DFT (r2SCAN) gives a (010) film of W2MoVO8 (about 10 Å thick (on the ordered crystal's own axes), with Se for the outermost O) (remark: doubtful) a near-Fermi-level density of states (DOS, window half-width ≈ 0.2 eV) of 0.298 states/eV per atom, a spin polarization ratio near the Fermi energy of 4.62 % and a highest spin moment of any atom of 1.577 μ_B.

hybrid DFT (HSE06) gives a (110)-oriented surface of ordered Sr1.5Ca0.5Zn (P4/mmm, tetragonal) (5.5 Å film) (remark: doubtful) a near-Fermi-level density of states (DOS, window half-width ≈ 0.2 eV) of 0.734 states/eV per atom.

hybrid DFT (HSE06) predicts that SrHfPd2 (P4/mmm, tetragonal) has a near-Fermi-level density of states (DOS, window half-width ≈ 0.2 eV) of 0.481 states/eV per atom and a ⟨v_F⟩ of 5.597 10⁵ m/s.

vdW-DF3-opt2 predicts that a (010)-oriented surface of NiCu2Al2 (Cm, monoclinic) (7.1 Å film) (remark: doubtful) has a near-Fermi-level density of states (DOS, window half-width ≈ 0.2 eV) of 0.335 states/eV per atom.

HSE12s predicts that the (11-20) surface of TaCoNiSi3 (R3m) (7.7 Å film) has a near-Fermi-level density of states (DOS, window half-width ≈ 0.2 eV) of 0.251 states/eV per atom.

r2SCAN+rVV10 gives a (311)-oriented surface of fluorite-type PtSn2 (Fm-3m, cubic) (3.9 Å film) a near-Fermi-level density of states (DOS, window half-width ≈ 0.2 eV) of 0.622 states/eV per atom.

hybrid DFT (HSE06) predicts that a (110)-oriented surface of Pd4AuZn5 (P4/mmm, tetragonal) (4.1 Å film) has a near-Fermi-level density of states (DOS, window half-width ≈ 0.2 eV) of 0.315 states/eV per atom.

MS-B86bl predicts that a (110)-oriented surface of TiTaNbIr (F-43m, cubic) (8.9 Å film) has a near-Fermi-level density of states (DOS, window half-width ≈ 0.2 eV) of 1.060 states/eV per atom.

DFT (PBEsol) gives the (0001) surface of Co3PtNi3 (P63/m) (10.2 Å film) a near-Fermi-level density of states (DOS, window half-width ≈ 0.2 eV) of 1.189 states/eV per atom, a spin polarization ratio near the Fermi energy of -76.95 % and a highest spin moment of any atom of 1.872 μ_B.

r2SCAN+rVV10 predicts that MoRh2Co (I4/mmm) has a near-Fermi-level density of states (DOS, window half-width ≈ 0.2 eV) of 0.563 states/eV per atom, a ⟨v_F⟩ of 4.701 10⁵ m/s, a spin polarization ratio near the Fermi energy of -10.61 % and a highest spin moment of any atom of 1.866 μ_B.

r2SCAN+rVV10 predicts that a (110)-oriented surface of AgCd (Pm-3m, cubic) (14.1 Å film) (remark: doubtful) has a near-Fermi-level density of states (DOS, window half-width ≈ 0.2 eV) of 0.288 states/eV per atom.

DFT (PBEsol) gives a (001)-oriented surface of ZrCoGe (P4/nmm, tetragonal) (6.4 Å film) a near-Fermi-level density of states (DOS, window half-width ≈ 0.2 eV) of 0.607 states/eV per atom, a spin polarization ratio near the Fermi energy of -21.77 % and a highest spin moment of any atom of 0.722 μ_B.

DFT (r2SCAN) predicts that a (010)-oriented surface of AgCu2AuSn2 (Cmcm, orthorhombic) (18.9 Å film) has a near-Fermi-level density of states (DOS, window half-width ≈ 0.2 eV) of 0.316 states/eV per atom.

hybrid DFT (HSE06) gives a (110)-oriented surface of MgAg2TeSe4 (Imma, orthorhombic) (11.1 Å film) a near-Fermi-level density of states (DOS, window half-width ≈ 0.2 eV) of 0.277 states/eV per atom.

SG4 predicts that a (10-11)-oriented surface of AgSnBi (R-3m, rhombohedral) (11.5 Å film) has a near-Fermi-level density of states (DOS, window half-width ≈ 0.2 eV) of 0.422 states/eV per atom.

hybrid DFT (HSE06) gives a (001) film of MgY2Se3 (about 9 Å thick (on the ordered crystal's own axes), with Sc for the outermost Y) a near-Fermi-level density of states (DOS, window half-width ≈ 0.2 eV) of 0.463 states/eV per atom.

BLYP gives a (100) film of BaSr8Ca4 (about 7 Å thick (on the ordered crystal's own axes), with Na for the outermost Ca) (remark: doubtful) a near-Fermi-level density of states (DOS, window half-width ≈ 0.2 eV) of 0.682 states/eV per atom.

HSE12+SOC predicts that the (100) surface of MgLaZn2In (I-4m2) (8.8 Å film) (remark: doubtful) has a near-Fermi-level density of states (DOS, window half-width ≈ 0.2 eV) of 0.402 states/eV per atom.

optPBE-vdW gives the (100) surface of Ir3Ni (I4/mmm) (7.5 Å film) a near-Fermi-level density of states (DOS, window half-width ≈ 0.2 eV) of 1.640 states/eV per atom.

hybrid DFT (HSE06) predicts that a (110)-oriented surface of ordered RuGe0.2Si0.8 (P4/mmm, tetragonal) (8.3 Å film) has a near-Fermi-level density of states (DOS, window half-width ≈ 0.2 eV) of 0.226 states/eV per atom.

DFT (r2SCAN) predicts that a (010)-oriented surface of Pd13Ni2 (P-1, triclinic) (12.6 Å film) has a near-Fermi-level density of states (DOS, window half-width ≈ 0.2 eV) of 1.036 states/eV per atom, a spin polarization ratio near the Fermi energy of -60.64 % and a highest spin moment of any atom of 1.268 μ_B.

HSEsol+SOC predicts that the (110) surface of Ba2Ag (I4/mmm) (11.5 Å film) has a near-Fermi-level density of states (DOS, window half-width ≈ 0.2 eV) of 0.993 states/eV per atom.

DFT (r2SCAN) gives Ta3Al (Cmcm, orthorhombic) a near-Fermi-level density of states (DOS, window half-width ≈ 0.2 eV) of 0.439 states/eV per atom.

BLYP predicts that InTeS2 (R-3m) has a near-Fermi-level density of states (DOS, window half-width ≈ 0.2 eV) of 0.362 states/eV per atom and a ⟨v_F⟩ of 5.149 10⁵ m/s.